Simulation summary

## IrNiPd4 (space group Amm2, no. 38)
PET-OMat-S (machine-learned potential) results
formation energy: 0.11 eV/atom